Simulation summary

Calculations on tetragonal ordered Na0.5Li0.5H [P4/mmm] with WC (remark: doubtful: it includes the strain energy of another functional's geometry) yield a mixing energy relative to LiH and NaH in the Fm-3m structure of 65.20 meV/atom.
With WC, we obtain for cubic ordered Na0.25Li0.75H [Pm-3m] (remark: doubtful: it includes the strain energy of another functional's geometry) a mixing energy relative to LiH and NaH in the Fm-3m structure of 57.67 meV/atom.